DFT results

Ca4P2O in I4/mmm
functional: r²SCAN
upper limit of the phonon spectrum: 516 cm-1
maximum ω$_{LO}$(Γ): 504 cm-1
mean phonon frequency: 213 cm-1
T$_D$ derived from the average phonon frequency: 409 K
largest phonon band gap: 52 cm-1
ZPVE: 39.7 meV atom⁻¹

chromium hydride CrH$_2$ in I4/mmm, No. 139
functional: r²SCAN
upper limit of the phonon spectrum: 1284 cm-1
mean phonon frequency: 758 cm-1
T$_D$ derived from the average phonon frequency: 1454 K
largest phonon band gap: 288 cm-1
ZPVE: 140.9 meV atom⁻¹
mass-specific isochoric heat capacity at 298 K: 0.594 J g⁻¹ K⁻¹

YBiO3 in C2/c
functional: r²SCAN
upper limit of the phonon spectrum: 622 cm-1
mean phonon frequency: 284 cm-1
T$_D$ derived from the average phonon frequency: 544 K
largest phonon band gap: 16 cm-1
ZPVE: 52.8 meV atom⁻¹
mass-specific isochoric heat capacity at 298 K: 0.299 J g⁻¹ K⁻¹

BaMn$_2$(P$_2$O$_7$)$_2$ in P$\bar{1}$, No. 2
functional: r2SCAN+U
upper limit of the phonon spectrum: 1299 cm-1
maximum ω$_{LO}$(Γ): 1295 cm-1
mean phonon frequency: 498 cm-1
T$_D$ derived from the average phonon frequency: 955 K
largest phonon band gap: 117 cm-1
ZPVE: 92.6 meV atom⁻¹

lithium iron nitride Li$_3$FeN$_2$ in Ibam, No. 72
functional: r²SCAN
upper limit of the phonon spectrum: 714 cm-1
maximum ω$_{LO}$(Γ): 686 cm-1
mean phonon frequency: 410 cm-1
T$_D$ derived from the average phonon frequency: 786 K
largest phonon band gap: 0 cm-1
ZPVE: 76.2 meV atom⁻¹

Ba$_2$SnTe$_2$S$_2$ in P2$_1$/m, No. 11
functional: r2SCAN+rVV10
upper limit of the phonon spectrum: 359 cm-1
maximum ω$_{LO}$(Γ): 359 cm-1
mean phonon frequency: 128 cm-1
T$_D$ derived from the average phonon frequency: 245 K
largest phonon band gap: 83 cm-1
ZPVE: 23.7 meV atom⁻¹

indium bismuth antimonide In$_2$BiSb in I$\bar{4}$2d, No. 122
functional: r2SCAN+rVV10
remark: may be too low, without LO-TO splitting
upper limit of the phonon spectrum: 175 cm-1

calcium ruthenium oxide Ca$_2$Ru$_2$O$_7$ in Ima2, No. 46
functional: r²SCAN
upper limit of the phonon spectrum: 833 cm-1
maximum ω$_{LO}$(Γ): 821 cm-1
mean phonon frequency: 347 cm-1
T$_D$ derived from the average phonon frequency: 665 K
largest phonon band gap: 28 cm-1
ZPVE: 64.5 meV atom⁻¹

Ba3Fe3TaSi2O14 in P321
functional: r2SCAN+U
upper limit of the phonon spectrum: 1017 cm-1
maximum ω$_{LO}$(Γ): 1005 cm-1
mean phonon frequency: 375 cm-1
T$_D$ derived from the average phonon frequency: 719 K
largest phonon band gap: 111 cm-1
ZPVE: 69.7 meV atom⁻¹

barium neodymium gallium oxide BaNdGaO$_4$ in P2$_1$2$_1$2$_1$, No. 19
functional: r²SCAN
upper limit of the phonon spectrum: 709 cm-1
maximum ω$_{LO}$(Γ): 709 cm-1
mean phonon frequency: 289 cm-1
T$_D$ derived from the average phonon frequency: 555 K
largest phonon band gap: 75 cm-1
ZPVE: 53.8 meV atom⁻¹

potassium manganese telluride K$_6$MnTe$_4$ in P6$_3$mc, No. 186
functional: r2SCAN+rVV10
upper limit of the phonon spectrum: 189 cm-1
maximum ω$_{LO}$(Γ): 188 cm-1
mean phonon frequency: 99 cm-1
T$_D$ derived from the average phonon frequency: 189 K
largest phonon band gap: 9 cm-1
ZPVE: 18.4 meV atom⁻¹

gadolinium bismuth oxide Gd$_3$BiO$_7$ in P$\bar{1}$, No. 2
functional: r²SCAN
upper limit of the phonon spectrum: 667 cm-1
mean phonon frequency: 300 cm-1
T$_D$ derived from the average phonon frequency: 575 K
largest phonon band gap: 0 cm-1
ZPVE: 55.8 meV atom⁻¹
mass-specific isochoric heat capacity at 298 K: 0.283 J g⁻¹ K⁻¹

cubic Sc2O3 in Ia-3
functional: r²SCAN
upper limit of the phonon spectrum: 719 cm-1
maximum ω$_{LO}$(Γ): 719 cm-1
mean phonon frequency: 378 cm-1
T$_D$ derived from the average phonon frequency: 726 K
largest phonon band gap: 25 cm-1
ZPVE: 70.4 meV atom⁻¹

indium sulfide In$_2$S$_5$ in Cc, No. 9
functional: r2SCAN+rVV10
upper limit of the phonon spectrum: 477 cm-1
mean phonon frequency: 204 cm-1
T$_D$ derived from the average phonon frequency: 391 K
largest phonon band gap: 83 cm-1
ZPVE: 37.9 meV atom⁻¹
mass-specific isochoric heat capacity at 298 K: 0.404 J g⁻¹ K⁻¹

barium gallium chromium oxide BaGaCr$_2$O$_8$ in P$\bar{3}$, No. 147
functional: r2SCAN+U
remark: has imaginary modes; may be too low, without LO-TO splitting
upper limit of the phonon spectrum: 997 cm-1

manganese aluminum silicide Mn$_3$Al$_2$Si$_3$ in P$\bar{1}$, No. 2
functional: r²SCAN
upper limit of the phonon spectrum: 498 cm-1
mean phonon frequency: 273 cm-1
T$_D$ derived from the average phonon frequency: 523 K
largest phonon band gap: 0 cm-1
ZPVE: 50.7 meV atom⁻¹
mass-specific isochoric heat capacity at 298 K: 0.564 J g⁻¹ K⁻¹

Mn(SeO$_4$)$_2$ in C2/m, No. 12
functional: r2SCAN+rVV10
upper limit of the phonon spectrum: 1045 cm-1
maximum ω$_{LO}$(Γ): 1045 cm-1
mean phonon frequency: 415 cm-1
T$_D$ derived from the average phonon frequency: 796 K
largest phonon band gap: 118 cm-1
ZPVE: 77.2 meV atom⁻¹

Pb$_3$SbBr$_3$ in P2$_1$/m, No. 11
functional: r2SCAN+rVV10
upper limit of the phonon spectrum: 144 cm-1
maximum ω$_{LO}$(Γ): 140 cm-1
mean phonon frequency: 75 cm-1
T$_D$ derived from the average phonon frequency: 144 K
largest phonon band gap: 0 cm-1
ZPVE: 13.9 meV atom⁻¹

K$_2$Mg(H$_2$P$_2$O$_7$)$_2$·2H$_2$O in P$\bar{1}$, No. 2
functional: r²SCAN
upper limit of the phonon spectrum: 3477 cm-1
maximum ω$_{LO}$(Γ): 3477 cm-1
mean phonon frequency: 777 cm-1
T$_D$ derived from the average phonon frequency: 1491 K
largest phonon band gap: 849 cm-1
ZPVE: 144.6 meV atom⁻¹

Rb$_2$CaP$_2$O$_6$ in R$\bar{3}$m, No. 166
functional: r²SCAN
upper limit of the phonon spectrum: 1156 cm-1
maximum ω$_{LO}$(Γ): 1156 cm-1
mean phonon frequency: 394 cm-1
T$_D$ derived from the average phonon frequency: 756 K
largest phonon band gap: 252 cm-1
ZPVE: 73.3 meV atom⁻¹

RbK(BH4)2 in R-3m
functional: r²SCAN
upper limit of the phonon spectrum: 2398 cm-1
maximum ω$_{LO}$(Γ): 2398 cm-1
mean phonon frequency: 958 cm-1
T$_D$ derived from the average phonon frequency: 1839 K
largest phonon band gap: 1087 cm-1
ZPVE: 178.3 meV atom⁻¹

zinc phosphide ZnP$_3$ in Pmmn, No. 59
functional: r²SCAN
upper limit of the phonon spectrum: 468 cm-1

ordered Cs$_2$Te$_{0.5}$Se$_{0.5}$ in P4/mmm, No. 123
functional: r2SCAN+rVV10
upper limit of the phonon spectrum: 117 cm-1
maximum ω$_{LO}$(Γ): 117 cm-1
mean phonon frequency: 60 cm-1
T$_D$ derived from the average phonon frequency: 115 K
largest phonon band gap: 6 cm-1
ZPVE: 11.1 meV atom⁻¹

barbosalite (Fe$_3$(PO$_4$)$_2$(OH)$_2$)
functional: r2SCAN+U
upper limit of the phonon spectrum: 3496 cm-1
maximum ω$_{LO}$(Γ): 3496 cm-1
mean phonon frequency: 606 cm-1
T$_D$ derived from the average phonon frequency: 1162 K
largest phonon band gap: 2286 cm-1
ZPVE: 112.7 meV atom⁻¹

KBaB5O9 in P21/c
functional: r²SCAN
upper limit of the phonon spectrum: 1493 cm-1
maximum ω$_{LO}$(Γ): 1493 cm-1
mean phonon frequency: 606 cm-1
T$_D$ derived from the average phonon frequency: 1163 K
largest phonon band gap: 87 cm-1
ZPVE: 112.8 meV atom⁻¹

BaSr4Te5 in I4/mmm
functional: r2SCAN+rVV10
upper limit of the phonon spectrum: 166 cm-1
maximum ω$_{LO}$(Γ): 166 cm-1
mean phonon frequency: 94 cm-1
T$_D$ derived from the average phonon frequency: 180 K
largest phonon band gap: 0 cm-1
ZPVE: 17.4 meV atom⁻¹

Ag$_2$CdGeTe$_2$Se$_2$ in Fmm2, No. 42
functional: r2SCAN+rVV10
remark: may be too low, without LO-TO splitting
upper limit of the phonon spectrum: 254 cm-1

tetragonal Cs₂PdI₂Cl₄ in I4/mmm, tetragonal
functional: r2SCAN+rVV10
upper limit of the phonon spectrum: 346 cm-1
maximum ω$_{LO}$(Γ): 346 cm-1
mean phonon frequency: 120 cm-1
T$_D$ derived from the average phonon frequency: 230 K
largest phonon band gap: 103 cm-1
ZPVE: 22.3 meV atom⁻¹

LaNi$_2$Al$_5$ intermetallic in Immm, No. 71
functional: r²SCAN
upper limit of the phonon spectrum: 449 cm-1
mean phonon frequency: 227 cm-1
T$_D$ derived from the average phonon frequency: 436 K
largest phonon band gap: 54 cm-1
ZPVE: 42.3 meV atom⁻¹
mass-specific isochoric heat capacity at 298 K: 0.456 J g⁻¹ K⁻¹

Cs2NaVCl6 in Fm-3m
functional: r2SCAN+U+rVV10
upper limit of the phonon spectrum: 345 cm-1
maximum ω$_{LO}$(Γ): 344 cm-1
mean phonon frequency: 145 cm-1
T$_D$ derived from the average phonon frequency: 277 K
largest phonon band gap: 30 cm-1
ZPVE: 26.9 meV atom⁻¹

cesium manganese oxide Cs$_2$MnO$_4$ in Pnma, No. 62
functional: r2SCAN+U
upper limit of the phonon spectrum: 937 cm-1
maximum ω$_{LO}$(Γ): 937 cm-1
mean phonon frequency: 294 cm-1
T$_D$ derived from the average phonon frequency: 565 K
largest phonon band gap: 441 cm-1
ZPVE: 54.7 meV atom⁻¹

MgAs$_2$Te$_4$ in R$\bar{3}$m, No. 166
functional: r2SCAN+rVV10
upper limit of the phonon spectrum: 262 cm-1
maximum ω$_{LO}$(Γ): 262 cm-1
mean phonon frequency: 112 cm-1
T$_D$ derived from the average phonon frequency: 215 K
largest phonon band gap: 0 cm-1
ZPVE: 20.8 meV atom⁻¹